First-principles data

We ran GGA-PBEsol on Ta₂WRh (space group Fm-3m) and found that its lowest Γ-point phonon frequency excluding acoustic modes (imaginary reported as negative) is 148.0 cm-1. When magnesium nitride (Mg₃N₂) (space group R-3c) ([0001] axis strained uniaxially by -1%) is calculated with r²SCAN, the lowest Γ-point phonon frequency excluding acoustic modes (imaginary reported as negative) is 231.2 cm-1, the κl,avg (300 K) is 16.90 W/m·K, the basal-plane (⊥ c) lattice thermal conductivity at T = 300 K is 16.43 W/m·K, the lattice contribution to the c-axis thermal conductivity at 300 K is 17.83 W/m·K and the isotopically pure lattice thermal conductivity κ_pure at 300 K, averaged over x, y and z is 17.70 W/m·K. We ran HSE on SnBi₃ (space group Pmm2) and found that its lowest Γ-point phonon frequency excluding acoustic modes (imaginary reported as negative) is 10.29 cm-1. When Al₃As₂Bi (space group Imm2) (with the lattice vectors of Al₃As₂Sb) is calculated with MACE-MPA-0+D3(BJ) (machine-learned potential), the lowest Γ-point phonon frequency excluding acoustic modes (imaginary reported as negative) is 67.41 cm-1. We ran GGA-PBEsol on ZrCuAl₅ (space group P4/mmm) and found that its lowest Γ-point phonon frequency excluding acoustic modes (imaginary reported as negative) is 133.2 cm-1, its ab-plane electron-phonon resistivity at 300 K is 28.37 μΩ·cm, its c-axis ρe-ph at 300 K is 34.48 μΩ·cm, its EPC constant λ is 0.735 and its 300 K electron mean free path is 4.461 nm. We ran r²SCAN on CuCdAlS₃ (space group Cm) and found that its lowest Γ-point phonon frequency excluding acoustic modes (imaginary reported as negative) is 59.79 cm-1. We ran MACE-MPA-0 (machine-learned potential) on TiNb₃ (space group Fm-3m) and found that its lowest Γ-point phonon frequency excluding acoustic modes (imaginary reported as negative) is 105.7 cm-1. We ran r²SCAN on Pb₃ZnSTe₃ (space group Amm2) and found that its lowest Γ-point phonon frequency excluding acoustic modes (imaginary reported as negative) is 26.81 cm-1. We ran PET-MAD-S 1.6 (machine-learned potential) on LiBaSb (space group P4/nmm) and found that its lowest Γ-point phonon frequency excluding acoustic modes (imaginary reported as negative) is 63.00 cm-1. We ran GGA-PBEsol on SrAg6F8 (space group R-3) (+3% uniaxial strain along [1-100]) and found that its lowest Γ-point phonon frequency excluding acoustic modes (imaginary reported as negative) is 36.03 cm-1. When ordered Hg₀.₇₅Zn₀.₂₅S₀.₅Te₀.₅ (space group Pmm2) (-1.2% equibiaxial strain in (001)) is calculated with Stillinger-Weber (force field), the lowest Γ-point phonon frequency excluding acoustic modes (imaginary reported as negative) is 39.85 cm-1. We ran HSE06+D3(BJ) on cubic NO2 (space group Im-3) and found that its lowest Γ-point phonon frequency excluding acoustic modes (imaginary reported as negative) is 43.49 cm-1. When β-mercury sulfide (space group F-43m) ([001] axis strained uniaxially by +0.5%) is calculated with r²SCAN, the lowest Γ-point phonon frequency excluding acoustic modes (imaginary reported as negative) is 157.0 cm-1. We ran PET-OMAD-S (machine-learned potential) on TiNbNi₂Zn₂ (space group P-3m1) (at a pressure of 20 GPa) and found that its lowest Γ-point phonon frequency excluding acoustic modes (imaginary reported as negative) is 98.05 cm-1. When Au2CdSnS4 (space group I-42m) is calculated with GGA-PBEsol, the lowest Γ-point phonon frequency excluding acoustic modes (imaginary reported as negative) is -29.27 cm-1. We ran r²SCAN on Mg₂GaSi (space group Amm2) ([100] axis strained uniaxially by -2.25%) and found that its lowest Γ-point phonon frequency excluding acoustic modes (imaginary reported as negative) is 130.2 cm-1. We ran DFT-LDA on BSi₂As (space group I-42d) (at a pressure of 1.5 GPa) and found that its lowest Γ-point phonon frequency excluding acoustic modes (imaginary reported as negative) is 145.2 cm-1. When Cs₂NaCaF₆ (space group Fm-3m) (at a pressure of 6 GPa) is calculated with PET-MAD-S 1.6 (machine-learned potential), the lowest Γ-point phonon frequency excluding acoustic modes (imaginary reported as negative) is 81.10 cm-1. We ran MACE-MPA-0 (machine-learned potential) on LaLu₂NO₂ (space group P-3m1) and found that its lowest Γ-point phonon frequency excluding acoustic modes (imaginary reported as negative) is 88.62 cm-1. When NaCl-type gallium telluride (+0.75% equibiaxial strain in (001)) is calculated with DFT-LDA, the lowest Γ-point phonon frequency excluding acoustic modes (imaginary reported as negative) is 76.06 cm-1. We ran r2SCAN+D4 on NaAlS₂ (space group R-3m) and found that its lowest Γ-point phonon frequency excluding acoustic modes (imaginary reported as negative) is -111.8 cm-1, its direction-averaged optical dielectric constant is 4.865 and its mean long-wavelength refractive index is 2.206. When CuAgSn (space group R-3m) is calculated with GGA-PBEsol, the lowest Γ-point phonon frequency excluding acoustic modes (imaginary reported as negative) is 38.91 cm-1, the ab-plane electron-phonon resistivity at 300 K is 7.050 μΩ·cm, the c-axis ρe-ph at 300 K is 18.54 μΩ·cm, the EPC constant λ is 0.327 and the 300 K electron mean free path is 14.68 nm. When Ba₃In₂O₆ (space group I4/mmm) (+1.5% [110]/[001] shear strain) is calculated with PET-MAD-S 1.6 (machine-learned potential), the lowest Γ-point phonon frequency excluding acoustic modes (imaginary reported as negative) is 62.42 cm-1. We ran r2SCAN+D3(BJ) on Be4Si3CN8 (space group C2) and found that its lowest Γ-point phonon frequency excluding acoustic modes (imaginary reported as negative) is 199.9 cm-1, its direction-averaged optical dielectric constant is 4.290 and its mean long-wavelength refractive index is 2.071. When Ga₂Al₃O₈ (space group C2/m) (-1% equibiaxial strain in (010)) is calculated with GGA-PBEsol, the lowest Γ-point phonon frequency excluding acoustic modes (imaginary reported as negative) is 154.7 cm-1. We ran GGA-PBEsol on Sc₂AuAg (space group P4/mmm) and found that its lowest Γ-point phonon frequency excluding acoustic modes (imaginary reported as negative) is 75.68 cm-1. We ran r²SCAN on Rb₂TaSCl₅ (space group I4mm) and found that its lowest Γ-point phonon frequency excluding acoustic modes (imaginary reported as negative) is 17.85 cm-1, its direction-averaged optical dielectric constant is 3.094, its mean long-wavelength refractive index is 1.759 and its extraordinary minus ordinary refractive index is 0.065. We ran MACE-MPA-0 (machine-learned potential) on ordered Hg₀.₇₅Zn₀.₂₅Se₀.₂₅Te₀.₇₅ (space group Cm) and found that its lowest Γ-point phonon frequency excluding acoustic modes (imaginary reported as negative) is 21.48 cm-1. We ran GGA-PBEsol on ordered Hg₀.₅Zn₀.₅S₀.₅Te₀.₅ (space group I2₁2₁2₁) and found that its lowest Γ-point phonon frequency excluding acoustic modes (imaginary reported as negative) is 34.56 cm-1, its κl,avg (300 K) is 1.787 W/m·K and its isotopically pure lattice thermal conductivity κ_pure at 300 K, averaged over x, y and z is 1.803 W/m·K. When Al₂TeSe₄ (space group I4/m) is calculated with GGA-PBEsol, the lowest Γ-point phonon frequency excluding acoustic modes (imaginary reported as negative) is 92.72 cm-1, the direction-averaged optical dielectric constant is 9.591, the κl,avg (300 K) is 4.399 W/m·K, the basal-plane (⊥ c) lattice thermal conductivity at T = 300 K is 3.802 W/m·K, the lattice contribution to the c-axis thermal conductivity at 300 K is 5.595 W/m·K and the isotopically pure lattice thermal conductivity κ_pure at 300 K, averaged over x, y and z is 4.520 W/m·K. When WMo₂VC₄ (space group Pmm2) is calculated with SevenNet-l3i5 (machine-learned potential), the lowest Γ-point phonon frequency excluding acoustic modes (imaginary reported as negative) is 120.9 cm-1. We ran GGA-PBEsol on HfZrTi2N2 (space group Pm) and found that its lowest Γ-point phonon frequency excluding acoustic modes (imaginary reported as negative) is 55.01 cm-1, its EPC constant λ is 0.389 and its 300 K electron mean free path is 5.115 nm.